DFT results

Calculations on KRhAs (P4/nmm) with linear response in r²SCAN yield an electron-phonon coupling parameter λ<sub>el</sub>-ph of 0.34.

Calculations on MnP-type PtGe (Pnma) with linear response in PBEsol yield an electron-phonon coupling parameter λ<sub>el</sub>-ph of 0.34.

With linear response in r²SCAN, we obtain for Zr<sub>5</sub>TaC<sub>6</sub> (C2/m, #12) an electron-phonon coupling parameter λ<sub>el</sub>-ph of 0.34.

Calculations on B4 Ti1 Y1 (P6/mmm, #191) with linear response in r²SCAN yield an electron-phonon coupling parameter λ<sub>el</sub>-ph of 0.27.